Compound, Method, Density of states within about 0.2 eV of the Fermi level [states/eV per atom], Mean Fermi velocity [10⁵ m/s]
alpha-Sc, PBE, 1.936, 2.362